Computed values

1. Co₃Pt₃Ni₂ intermetallic (Immm), (010) slab, 9.3 Å slab: DFT (LDA) net magnetization 0.99 μB/atom
2. TiNi4Al5 (P4/mmm), (110) surface, 4.0 Å film: DFT-PBEsol net magnetization 0.06 μB/atom
3. Mn₂As (manganese arsenide) (F4̄3m), (110) slab, 3.9 Å slab: hybrid DFT (HSE06) net magnetization 2.89 μB/atom
4. Ag₂BaFeV₂O₈ (P3̄m1): MGGAC net magnetization 0.29 μB/atom
5. Ga₂V₂O₇ (gallium vanadium oxide) (C2/m), (110) slab, 4.9 Å slab: HISS net magnetization 0.18 μB/atom
6. Fe₃GaSi₂ (iron gallium silicide) (P6/mmm): optPBE-vdW net magnetization 0.67 μB/atom
7. ScHfRhCo (F-43m): DFT (r2SCAN) net magnetization 0.26 μB/atom
8. Pt₄Ni₃Sn intermetallic (I4/mmm), (100) slab, 5.8 Å slab: hybrid DFT (HSE06) (remark: doubtful: the cells may be in different spin or electronic states, so their differences needn't come from the stated change) net magnetization 0.47 μB/atom